Computed values

a-GaZnO (Ga:Zn = 1:1), O atom (bonded to 2 Ga and 1 Zn; 3.74 Å from the defect) at an O vacancy with one H 2.5 Å away (charge -1; as H on metal; the missing O was bonded to 1 Ga and 2 Zn; the metals nearest to the vacant site are Ga at 1.6 Å, Zn at 1.7 Å, Zn at 2.2 Å, Ga at 2.9 Å and Ga at 3.3 Å) by r2SCAN meta-GGA (remark: not checked against measurements; a learned potential made the glass; metals trap two of the electrons; without the cell's charged background, about 0.2 eV higher per unit of positive charge; with the core hole its sign may differ) -> initial-state O 1s binding energy relative to the average for oxygen in the defect-free film -0.30 eV, change in the atom's initial-state O 1s binding energy on introducing the defect -0.01 eV
wurtzite ZnO (P63mc), S on O's site, charge 0, C3v symmetry, local vibrational mode: the 2nd highest of 2, mainly a stretch of Zn-S, in a phonon gap by r2SCAN meta-GGA -> mode kinetic energy fraction on the defect S 0.65, fraction of the mode's kinetic energy on a Zn atom 2.25 Å from the defect's S atom 0.14, kinetic energy fraction of the mode localised on the largest contributor of the 3 Zn neighbours at 2.24 Å from the defect S 0.03, fraction of the mode's kinetic energy on a Zn atom 2.24 Å from the defect's S atom (2nd largest fraction among 3 such atoms) 0.02, kinetic energy fraction of the mode localised on the 3rd largest contributor of the 3 Zn neighbours at 2.24 Å from the defect S 0.02, vibration angle of the defect's S atom with respect to the c-axis 1 degrees
reactant complex (RC) of the protolysis Nb(CH3O)5(g) + HCOOH(g) → Nb(CH3O)4(HCOO)(g) + CH3OH(g), singlet spin state by r2SCAN-D4//ωB97X-D3(BJ) (remark: not checked against measurements) -> H − H(separated reactants) at 298 K -39.8 kJ/mol
a-InZnO (In:Zn = 1:5), O atom (neighbours Zn at 1.96 Å (which has 5 O), Zn at 2.00 Å (4 O), In at 2.10 Å (5 O), In at 2.35 Å (6 O)), defect-free, melt-quenched sample 6, broadened by 1 eV, energy scale aligned to the experimental peak of ZnO by LAK with a full core hole on r2SCAN geometries (remark: such values missed their lab check; a learned potential made the glass) -> E_onset (O K-edge, σ = 0.25 Mb) 531.31 eV, intensity-weighted mean energy of the O K-edge absorption (528–548 eV) 538.81 eV, O K-edge XANES peak energy (peak 1 of 3) 533.0 eV, O K-edge XAS peak position (peak 2 of 3) 539.3 eV, energy of the 3rd of 3 peaks in the O K-edge XAS spectrum 543.5 eV
C on O's site with added H near the interface of amorphous HfO2 on amorphous InGaZnO4, 0.9 Å into the amorphous InGaZnO4 from interface 1 by TASK (remark: one site in one model; a metastable level in HSE06; includes a wider rearrangement of the stack; an unsure charge correction; the same calculation in HSE06 missed its lab check) -> (+4/+3) charge transition level above the a-InGaZnO4 VBM 1.45 eV
a-InGaO (In:Ga = 2:1), O atom (bonded to 3 In and 1 Ga; 2.57 Å from the defect) at an O vacancy holding one H (charge -1; as H on metal; the missing O was bonded to 2 In and 1 Ga; nearest metals In at 1.6 Å, Ga at 1.8 Å, In at 2.2 Å, In at 3.5 Å and In at 3.5 Å) by r2SCAN meta-GGA (remark: such values missed their lab check; a learned potential made the glass; it may ionize in a larger cell; metals trap two of the electrons, and in HSE06 such forms are almost never as stable as charge +1) -> ¹⁷O NMR quadrupolar coupling parameter C_Q -2.84 MHz, quadrupolar asymmetry parameter η_Q 0.51
Si, substitutional Zn impurity neighboring the O interstitial, spin-polarized, total moment 1 μB at charge state -1 and 0 μB at charge state -2 by HISS (remark: the pair isn't bound at some charges; one vibration describes it poorly; such barriers missed their lab check, and real ones can be far lower) -> classical barrier for electron capture at charge state -1 (configuration-coordinate diagram) 0.03 eV, Marcus barrier for electron capture in charge state -1 0.01 eV, Marcus-theory energy barrier to hole capture, initial charge -2 0.48 eV
GaN, Ga-site Cd neighboring Ga-site Fe, charge 0, spin 2, about C1 symmetry, nucleus: Ga with 4 N at 1.93 to 1.97 Å, 3.19 Å from the atom with the most spin by PBEsol on HSE06 geometries -> ⁶⁹Ga quadrupole coupling constant 10.5 MHz, N↑ − N↓ in the atom's Voronoi cell 0.013 electrons
ordered Mg0.125Zn0.875Se (F-43m), Ru interstitial, alloy with ordered site occupancies by HSE06 hybrid DFT -> shortest Ru–Se bond length, q = +2 2.66 Å, shortest Ru–Zn bond length, q = +1 2.64 Å, shortest Ru–Zn bond length, q = 0 2.57 Å
the reaction SiH3CH3* → CH3* + SiH3* on Si-terminated TaSi2(10-12) precovered with 6.5 I per nm², 1.53 nm² cell by harmonic transition-state theory on optB88-vdW//rev-vdW-DF2 (remark: the same calculation in rev-vdW-DF2 missed its lab check on clean surfaces' barriers; the barrier may be far too high, as the path may not begin at the reactant's lowest pose; the surface itself rearranges; the search may have missed a lower arrangement of the layer; only an estimate, as no saddle converged) -> base-10 logarithm of the reaction probability per incident gas molecule at 300 °C, if not blocked by the layer -21.5
HfSiO4 (I41/amd), Hf-site La neighboring Hf-site Y, charge 0, spin 1, about C1 symmetry, nucleus: O with 1 Si at 1.65 Å and 1 Hf at 2.09 Å, with the most spin by HSE06 hybrid DFT (remark: the defect's images may have set the spin's place) -> isotropic ¹⁷O hyperfine constant A_iso -27.8 MHz, A_dip(¹⁷O) (A∥ = A_iso + 2A_dip) -46.0 MHz, electric quadrupole interaction constant eQV_zz/h of O-17 -9.29 MHz, electric field gradient asymmetry parameter 0.79, N↑ − N↓ in the atom's Voronoi cell 0.561 electrons, s contribution to the site's PAW-sphere spin magnetisation 0.011 electrons
the reaction Ru(cymene)(tmm)* → Ru(CH2C(CH)CH2)(cymene)* + H* on Ru(0001) precovered with 5.0 O per nm², 1.59 nm² cell, cymene: p-cymene, tmm: trimethylenemethane by harmonic transition-state theory on optB88-vdW//rev-vdW-DF2 (remark: the same calculation in rev-vdW-DF2 missed its lab check on clean surfaces' barriers; the barrier may be too low, as DFT didn't follow the whole path; any barrier to entering the layer is left out; may be too fast, as any rise to the separated fragments isn't counted) -> base-10 logarithm of the reaction probability per incident gas molecule at 300 °C, if not blocked by the layer 0.0